r2SCAN+rVV10 predicts that the reaction Hf(NMe2)4 → C8H23HfN4* + H* (by C-H scission; Hf(NMe2)4 = tetrakis(dimethylamido)hafnium) at a full inhibitor layer of ethanethiol (bound by EtSH → C2H5S* + ½ H2; 6.1 per nm²) on clean W(110) (A = 1.48 nm² per cell) (remark: the inhibitors move aside, over an unknown barrier) has a r‡(C–H) for the reacting atoms of 1.92 Å, a r‡(H–W) for the reacting atoms of 2.07 Å and a r‡(C–W) for the reacting atoms of 3.01 Å. r2SCAN+rVV10 gives the reaction Ru(EtCp)2 → C14H17Ru* + H* (by C-H scission; Ru(EtCp)2 = bis(ethylcyclopentadienyl)ruthenium) at a full inhibitor layer of CF3COOH (bound by CF3COOH → C2O2F3* + ½ H2; 6.1 per nm²), less one molecule per cell, on clean Cu(111) (A = 1.48 nm² per cell) a r‡(C–H) for the reacting atoms of 2.01 Å, a r‡(H–Cu) for the reacting atoms of 1.63 Å and a r‡(C–Cu) for the reacting atoms of 2.27 Å.